Computed values

Calculations on tetragonal NbRhO$_{4}$ (space group I4$_{1}$md) with r2SCAN meta-GGA yield an average Bader volume of Rh of 11.6 Å3, an average Bader volume of Nb of 9.0 Å3 and an average Bader volume of O of 11.7 Å3.
Calculations on tetragonal Ag$_{4}$MgSc$_{5}$ (space group P4/mmm) with r2SCAN meta-GGA yield an average Bader volume of Sc of 13.2 Å3, an average Bader volume of Mg of 23.3 Å3 and an average Bader volume of Ag of 29.1 Å3.
Calculations on orthorhombic Ag$_{2}$Eu (space group Imma) with r2SCAN meta-GGA yield an average Bader volume of Eu of 21.7 Å3 and an average Bader volume of Ag of 25.5 Å3.
With r2SCAN+rVV10, we obtain for monoclinic CHLiO$_{2}$ (space group C2/c) an average Bader volume of Li of 3.1 Å3, an average Bader volume of H of 7.9 Å3, an average Bader volume of C of 6.3 Å3 and an average Bader volume of O of 18.5 Å3.